Calculated properties

- Fe-Co-Ni compound Fe2CoNi (P4/mmm), (110) surface plane, 6.2 Å film: PBE surface formation energy 1.96 J m-2